Q: What does TASK give for a Si vacancy near the interface of nitrided SiO2 on the polar faces of 4H-SiC (1.3 Å into the 4H-SiC from interface 2, the C face, (000-1), of 4H-SiC against nitrided SiO2, at a site bonded to 2 C + 2 N) (remark: one site in one model; shallow levels aren't counted; the defect moves or rebonds away from this site; includes a wider rearrangement of the stack)?
A: The q(EF = E_VBM), 4H-SiC is 2 e and the stable charge state for EF at the 4H-SiC conduction band minimum is -3 e.